First-principles data

At the DFT-r2SCAN level, a Zn atom (neighbours O at 1.96, 2.01, 2.02, 2.15 and 2.23 Å; nearest metal Ga at 2.89 Å) in a-InGaZnO (In:Ga:Zn = 2:2:1) (defect-free, quenched sample 3) (remark: not checked against measurements; a learned potential made the glass) shows an initial-state zinc 1s core-electron binding energy minus its mean value in the film without defects of -0.07 eV.